Simulation summary

rock-salt magnesia (uniaxial [111] strain of +2.25%) was studied in PET-OMat-S (machine-learned potential), where its strain energy equals 4.905 meV/atom and its uniaxial stress (tension positive) equals 7.234 GPa. Within r2SCAN, B2NP in Pmc2_1 is found to have a volume per atom of 8.7 Å3/atom.